| compound | symmetry | case | experiment | functional | remark | result |
|---|---|---|---|---|---|---|
| TiAu8 | I4/mmm | Cu substituting for Au (next to 11 Au and 1 Ti), 1 in 24 | - | r²SCAN | - | unit-cell parameter a 8.892 Å; lattice parameter c 3.915 Å; average of the 12 shortest interatomic distances from the doping site 2.875 Å; lattice volume change on a per-atom basis -1.118 % |
| Pt2B | - | (10-11) film, about 10 Å thick, with Au for the outermost Pt | - | WC | - | average DOS within approximately ±0.2 eV of the Fermi level 0.291 states/eV per atom |
| NiZnGeO4 | Cmcm, No. 63 | F substituting for O (FO) (3-fold site), F doping level: 12.5% | - | r²SCAN | not the ground state | net μ_spin per cell 3.014 μB; maximum local spin moment 1.688 μB |
| RhAu4 | I4/m | (110) surface, 13.5 Å film | - | PET-OMat-S (machine-learned potential) | - | surface energy σ 1.0 J m-2 |
| Ta4MoVC6 | C2/m | (110) surface, 8.8 Å film | - | r²SCAN | - | computed bandgap 0.0 eV |
| Rh2Ni3 | - | (001) slab, thickness ≈ 13 Å, indexed as {110} in the underlying cubic cell, Co substituted for the outermost Ni | - | PBEsol | - | average nearest-neighbor distance 2.477 Å; thickness excluding van der Waals radii 11.34 Å; separation between a replacement atom and the closest atom in the rest of the thin film 2.435 Å |
| HfTaSe | P4/nmm, No. 129 | ultrathin sheet, layer number N = 1 | - | LDA | doubtful | average DOS within approximately ±0.2 eV of the Fermi level 0.663 states/eV per atom |
| Ru4CoAl5 (1 1 0) surface | P4/mmm, No. 123 | 8.3 Å thick film | - | r²SCAN | - | average DOS within approximately ±0.2 eV of the Fermi level 0.878 states/eV per atom |
| GaAl7P7As | Cm, No. 8 | neutral interstitial Li atom (Li_i), 32 atoms per supercell, pure elements as reference | - | r²SCAN+D3(BJ)-ATM | - | ΔEf 0.5 eV |
| MgY2F8 (0 1 0) surface | C2/m, No. 12 | 10.5 Å thick film | - | HISS | - | E_vac − E_VBM 10.8 eV |
| CaMgHg2Al2 | C2/m, No. 12 | - | - | r²SCAN | - | unit-cell parameter a 7.911 Å; lattice constant b 4.568 Å; lattice parameter c 7.241 Å; density ρ 6.594 g/cc; average nearest-neighbor distance 2.820 Å; mean bond length at the Ca site for 14-fold coordination 3.367 Å |
| BaRuO4 | P21/c, No. 14 | F substituting for O (FO) (site 4 of 4), 1 in every 16 substituted | - | PBEsol | - | substitution energy -0.7 eV |
| Ti6CoCu5 (0 1 0) surface | Cmm2, No. 35 | 6.5 Å thick film | - | HSE06 | - | computed bandgap 0.0 eV |
| minium (Pb3O4) | - | P substituting for O (PO) (site 1 of 2), 1 in every 16 substituted | Pb3O4 (P42/mbc): band gap = 2.1 eV (n-type) | LDA | doubtful | computed maximum gap around the Fermi energy 0.466 eV |
| RbBeCl3 | Cmc21 | (010) surface, 6.9 Å film | - | HSE12s | - | conduction band minimum below the vacuum level 1.2 eV |
| CsVCl6 (1 1 0) surface | F-43m, No. 216 | 10.6 Å thick film | - | HSE06 | - | computed bandgap 2.0 eV |
| CV2 | - | (110) slab, ~7 Å thick, outermost V replaced by Cr | - | r²SCAN | doubtful | magnetic moment 0.3 μB per atom |
| CsCdBr2Cl | P4/mmm | - | - | HSE06@PBE | - | computed bandgap 2.0 eV |
| KH3O2 | P21/c | Ba substituting for K, 1 in 8 | - | PBEsol | - | substitution energy 0.7 eV |
| beta-Nb2C | P-31m | Pb substituting for Nb, 1 in 18 | - | LDA | - | average DOS within approximately ±0.4 eV of the Fermi level 0.490 states/eV per atom |
| InGa4Al3N8 | P3m1 | neutral In-on-Ga antisite (site 1 of 4), 48-atom cell | - | sX-LDA | - | computed maximum gap around the Fermi energy 1.711 eV; computed energy separation between the highest filled and lowest empty states 1.711 eV |
| MoCo4 | C2/m | - | - | PBEsol+DMFT | - | computed bandgap 0.0 eV |
| Sr3SeTe2 (0 0 1) surface | Immm, No. 71 | 13.8 Å thick film | - | r²SCAN | - | E_vac − E_VBM 4.5 eV |
| SrZn2F6 | C2/m, No. 12 | - | - | HSE06 | - | computed min. direct gap 7.244 eV |